Computed values

1. Fe3CoSi4 (iron cobalt silicide) [R3], +3.6% biaxial strain in the (0001) plane: hybrid DFT (HSE06) density of states within about 0.2 eV of the Fermi level 0.209 states/eV per atom, spin polarisation near the Fermi level 27.41 %, largest spin moment on one atom 1.938 μB
2. SnInO4 (tin indium oxide) [I-4m2]: r²SCAN+rVV10 density of states within about 0.2 eV of the Fermi level 1.092 states/eV per atom
3. ordered TaW0.5Mo0.5N2 [P3m1]: DFT (LDA) density of states within about 0.2 eV of the Fermi level 0.293 states/eV per atom
4. IrPd2Ge4 [P-1], -2% uniaxial strain along [001]: DFT (r2SCAN) density of states within about 0.2 eV of the Fermi level 0.298 states/eV per atom, energy relative to the unstrained cell 3.137 meV/atom, uniaxial stress, positive in tension -2.899 GPa
5. InB2P2Sb [P3m1], on the lattice of GaB2P2Sb: WC density of states within about 0.2 eV of the Fermi level 0.153 states/eV per atom
6. NbVRu3Si2 (niobium vanadium ruthenium silicide) [R3m], +3% biaxial strain in the (0001) plane: AM05 density of states within about 0.2 eV of the Fermi level 0.110 states/eV per atom
7. Nb3GaN (niobium gallium nitride) [Cmcm], +1.6% biaxial strain in the (001) plane: optPBE-vdW density of states within about 0.2 eV of the Fermi level 0.496 states/eV per atom
8. Ti-Mn-In compound Ti2MnIn [P4/mmm], at 8 GPa: DFT (r2SCAN) density of states within about 0.2 eV of the Fermi level 0.372 states/eV per atom, mean Fermi velocity 2.650 10⁵ m/s
9. L12 Co3Pt: WC density of states within about 0.2 eV of the Fermi level 1.218 states/eV per atom, mean Fermi velocity 3.294 10⁵ m/s, spin polarisation near the Fermi level -61.65 %, largest spin moment on one atom 1.759 μB
10. Ti2Al2C3 (titanium aluminum carbide) [C2/m], +4.5% shear strain between [001] and [010]: MS-PBEl density of states within about 0.2 eV of the Fermi level 0.334 states/eV per atom
11. Y-Ga compound YGa [Cmcm]: hybrid DFT (HSE06) density of states within about 0.2 eV of the Fermi level 0.624 states/eV per atom, mean Fermi velocity 3.396 10⁵ m/s
12. Sc3Ga [I4/mmm]: rMS-RPBEl density of states within about 0.2 eV of the Fermi level 0.861 states/eV per atom, mean Fermi velocity 1.933 10⁵ m/s, energy relative to the P63/mmc structure 41.85 meV/atom
13. Ni3TiSiGe [P-6m2], at 2 GPa: hybrid DFT (HSE06) density of states within about 0.2 eV of the Fermi level 0.374 states/eV per atom
14. VBSbO [P4/nmm], on the lattice of VBAsO: DFT-PBEsol density of states within about 0.2 eV of the Fermi level 0.579 states/eV per atom, spin polarisation near the Fermi level 40.72 %, largest spin moment on one atom 1.996 μB
15. BaPdBi2 [Cmcm]: DFT-PBEsol density of states within about 0.2 eV of the Fermi level 0.341 states/eV per atom
16. half-Heusler NiDySb: WC density of states within about 0.2 eV of the Fermi level 2.720 states/eV per atom, mean Fermi velocity 0.409 10⁵ m/s, spin polarisation near the Fermi level -95.40 %, largest spin moment on one atom 4.790 μB
17. CaLaZn [I4mm]: DFT (r2SCAN) density of states within about 0.2 eV of the Fermi level 0.854 states/eV per atom, mean Fermi velocity 2.843 10⁵ m/s
18. Ta-Hf-W compound Ta3Hf2W3 [Immm], on the lattice of Ta3Nb2W3: DFT-PBEsol density of states within about 0.2 eV of the Fermi level 1.005 states/eV per atom
19. TaNiSi3 [Cmmm]: r²SCAN+rVV10 density of states within about 0.2 eV of the Fermi level 0.443 states/eV per atom
20. AlTlPAs [I41md]: TM density of states within about 0.2 eV of the Fermi level 0.364 states/eV per atom
21. Y-Ag-Zn-Ga compound Y2AgZn4Ga3 [P-4m2]: DFT-PBEsol density of states within about 0.2 eV of the Fermi level 0.351 states/eV per atom, shear modulus (Hill average) 43.39 GPa, Young's modulus (Hill average) 112.2 GPa, elastic constant C11 139.3 GPa, elastic constant C12 54.39 GPa, elastic constant C13 71.27 GPa
22. Cd-Pb compound Cd8Pb [I4/mmm]: r²SCAN+SOC (remark: doubtful) density of states within about 0.2 eV of the Fermi level 0.292 states/eV per atom
23. orthorhombic chromium monoboride, +4.5% shear strain between [001] and [100]: optB88-vdW density of states within about 0.2 eV of the Fermi level 0.659 states/eV per atom, mean Fermi velocity 3.401 10⁵ m/s
24. Y-Zn-Cu compound Y2Zn2Cu [C2/m]: vdW-DF-cx+U density of states within about 0.2 eV of the Fermi level 0.771 states/eV per atom
25. Pd-Ag-Sn compound PdAgSn6 [R-3]: hybrid DFT (HSE06) density of states within about 0.2 eV of the Fermi level 0.326 states/eV per atom
26. ordered Hf0.5Zr0.5CoNiZn [P-4m2]: PBEsol+SOC density of states within about 0.2 eV of the Fermi level 0.761 states/eV per atom
27. Ca2Ag5Al2 [P4/mmm]: rSCAN (remark: doubtful) density of states within about 0.2 eV of the Fermi level 0.457 states/eV per atom
28. Cu-Pt-Au compound Cu7PtAu [Imm2], +2.4% biaxial strain in the (100) plane, other dimensions held: DFT-PBEsol density of states within about 0.2 eV of the Fermi level 0.340 states/eV per atom, energy relative to the unstrained cell 15.66 meV/atom, mean in-plane stress, positive in tension 8.248 GPa
29. MoTa2S2Se4 [P3m1]: DFT (LDA) density of states within about 0.2 eV of the Fermi level 0.548 states/eV per atom
30. Au-Ag-Cu-Al compound Au4AgCuAl2 [R-3m]: vdW-DF3-opt1 density of states within about 0.2 eV of the Fermi level 0.258 states/eV per atom
31. MoPt [Pmma], -1% uniaxial strain along [100]: revTPSS density of states within about 0.2 eV of the Fermi level 0.722 states/eV per atom, mean Fermi velocity 3.713 10⁵ m/s
32. AlAgF6 (aluminum silver fluoride) [R-3]: MVS (remark: doubtful: a missing or small moment may come from starting with too little spin, or none) density of states within about 0.2 eV of the Fermi level 1.324 states/eV per atom